Simulation summary

formula, system, theory, remark, result
heavily doped ZnSe (F-43m) with 1.56% substitution of Zn by In ([In] = 3.4×10²⁰ cm⁻³), "non-SOC calculation, ordered array of neutral impurities, host at its undoped r2SCAN lattice constants", r²SCAN, not checked against measurements, calculated band gap of the undoped host 1.850 eV
rutile GeO2 (P42/mnm) doped with Hf on 6.25% of the Ge sites (2.2×10²¹ cm⁻³), "non-SOC calculation, ordered array of neutral impurities, host at its undoped r2SCAN lattice constants", TASK on r2SCAN geometries, not checked against measurements, calculated band gap of the undoped host 3.378 eV; calculated gap between the doped cell's filled and empty bands (at the sampled k-points) 3.698 eV
gallium-doped Si3Ge (P-4m2) containing 1.9×10²⁰ cm⁻³ of substitutional Ga_Si (0.521% of that sublattice), "ordered alloy host, neutral periodic dopants, site surrounded by 2 Si and 2 Ge, undoped r2SCAN lattice kept, Wyckoff site symmetry mm2, no SOC", LAK on r2SCAN geometries, not checked against measurements, calculated band gap of the undoped host 0.929 eV
GaP (F-43m) with Zn on 3.12% of the Ga sites (7.7×10²⁰ cm⁻³), "periodic array of neutral dopants, at the undoped r2SCAN lattice, no spin-orbit coupling", LAK on r2SCAN geometries, not checked against measurements, calculated band gap of the undoped host 2.245 eV
heavily doped InAs (F-43m) with 3.12% substitution of As by N ([N] = 5.6×10²⁰ cm⁻³), "neutral dopant repeated periodically, cell clamped at the dopant-free r2SCAN+rVV10 lattice, SO coupling ignored", TASK on r2SCAN geometries, not checked against measurements, calculated band gap of the undoped host 0.673 eV; calculated gap between the doped cell's filled and empty bands (at the sampled k-points) 0.353 eV
heavily doped SiGe (F-43m) with 1.56% substitution of Si by S ([S] = 3.7×10²⁰ cm⁻³), "ordered alloy, neutral dopants in a periodic supercell, undoped r2SCAN lattice parameters, -43m site symmetry, without SOC", HSE06 on r2SCAN geometries, not checked against measurements, calculated band gap of the undoped host 1.092 eV
"Mg-doped BAs (F-43m, 6.25% of B sites substituted, 2.3×10²¹ cm⁻³)", "non-SOC calculation, ordered array of neutral impurities, host at its undoped r2SCAN lattice constants", r²SCAN, not checked against measurements, calculated band gap of the undoped host 1.364 eV
"substitutionally Hf-doped MgZnO2 (Pmc21, 12.5% of Zn sites, 2.6×10²¹ cm⁻³)", "non-SOC calculation, ordered alloy host at its undoped r2SCAN lattice constants, periodic neutral impurity array", HSE06 on r2SCAN geometries, not checked against measurements, calculated band gap of the undoped host 3.845 eV
Br-doped 2H-WSe2 (P63/mmc) with 1.56% of Se sites substituted (5.0×10²⁰ cm⁻³), "layered bulk, neutral dopants in a periodic supercell, undoped r2SCAN+rVV10 lattice parameters, without SOC", TASK on r2SCAN+rVV10 geometries, not checked against measurements, calculated band gap of the undoped host 1.395 eV
cubic ZnS (F-43m) doped with I on 6.25% of the S sites (1.6×10²¹ cm⁻³), "non-SOC calculation, ordered array of neutral impurities, host at its undoped r2SCAN lattice constants", r²SCAN, not checked against measurements, calculated band gap of the undoped host 2.704 eV
InGaZnO4 (space group R3m) doped with 1.4×10²¹ cm⁻³ Te on 11.1% of the In sites, "ordered uncharged dopants of point symmetry m, crystal with separate gallium and zinc layers, r2SCAN-optimized lattice of the undoped material, spin-orbit effects ignored", HSE06 on r2SCAN geometries, not checked against measurements, calculated band gap of the undoped host 2.995 eV
tin-doped InAlP2 (P-4m2) containing 6.8×10²⁰ cm⁻³ of substitutional Sn_Al (6.25% of that sublattice), "non-SOC calculation, ordered alloy host at its undoped r2SCAN lattice constants, periodic neutral impurity array", r²SCAN, not checked against measurements, calculated band gap of the undoped host 1.919 eV
Si3Ge (P-4m2) with O on 2.08% of the Si sites (7.5×10²⁰ cm⁻³), "ordered alloy, periodic array of neutral dopants, site beside 2 Si and 2 Ge, at the undoped r2SCAN lattice, site symmetry mm2, no spin-orbit coupling", HSE06 on r2SCAN geometries, not checked against measurements, calculated band gap of the undoped host 0.907 eV; calculated gap between the doped cell's filled and empty bands (at the sampled k-points) 0.541 eV
P63mc ZnO containing 1.2×10²¹ cm⁻³ of Pb_Zn substitutional defects (2.78% of Zn sites), "non-SOC calculation, ordered array of neutral impurities, host at its undoped r2SCAN lattice constants", HSE06 on r2SCAN geometries, not checked against measurements, calculated band gap of the undoped host 2.514 eV; calculated gap between the doped cell's filled and empty bands (at the sampled k-points) 1.936 eV
"substitutionally Mo-doped MgZnO2 (Pmc21, 12.5% of Zn sites, 2.6×10²¹ cm⁻³)", "chemically ordered alloy, neutral supercell dopants, host r2SCAN lattice constants, m site symmetry, SOC neglected", HSE06 on r2SCAN geometries, not checked against measurements, calculated band gap of the undoped host 3.845 eV
carbon-doped Si3Ge (P-4m2) containing 3.8×10²⁰ cm⁻³ of substitutional C_Si (1.04% of that sublattice), "ordered alloy, neutral dopants in periodic images, 4 Si neighbours, cell of undoped host at r2SCAN, -42m, no SOC", r²SCAN, not checked against measurements, calculated band gap of the undoped host 0.553 eV
AlN (P63mc) with Si on 2.78% of the Al sites (1.3×10²¹ cm⁻³), "periodic array of neutral dopants, at the undoped r2SCAN lattice, site symmetry m, no spin-orbit coupling", HSE06 on r2SCAN geometries, not checked against measurements, calculated band gap of the undoped host 5.582 eV
"γ-polytype InSe (R3m) where Cl occupies 6.25% of the Se sites, dopant density 1.1 × 10²¹ cm⁻³", "layered bulk, periodic neutral impurities, site with 3 In neighbors in the layer's upper half (z), cell held at the host r2SCAN+rVV10 lattice, SOC neglected", TASK on r2SCAN+rVV10 geometries, not checked against measurements, calculated band gap of the undoped host 1.485 eV
"Cu-doped ZnSe (F-43m, 6.25% of Zn sites substituted, 1.4×10²¹ cm⁻³)", "non-SOC calculation, ordered array of neutral impurities, host at its undoped r2SCAN lattice constants", HSE06 on r2SCAN geometries, not checked against measurements, calculated band gap of the undoped host 2.377 eV
Br-doped 2H-MoSe2 (P63/mmc) with 1% of Se sites substituted (3.2×10²⁰ cm⁻³), "layered bulk, neutral dopants in a periodic supercell, undoped r2SCAN+rVV10 lattice parameters, without SOC", TASK on r2SCAN+rVV10 geometries, not checked against measurements, calculated band gap of the undoped host 1.223 eV
Fd-3m Ge_(1−x)O_x with x = 1.56% (6.8×10²⁰ substitutional O atoms per cm³), "periodic array of neutral dopants, at the undoped r2SCAN lattice, site symmetry mm2, no spin-orbit coupling, conduction band edge taken at L", TASK on r2SCAN geometries, not checked against measurements; the band edge that is followed isn't the host's outermost in this method, calculated band gap of the undoped host 0.786 eV
InGaZnO4 (R3m) with As on 11.1% of the Ga sites (1.4×10²¹ cm⁻³), "crystal with Ga and Zn in separate layers, periodic array of neutral dopants, at the undoped r2SCAN lattice, site symmetry m, no spin-orbit coupling", LAK on r2SCAN geometries, not checked against measurements, calculated band gap of the undoped host 1.981 eV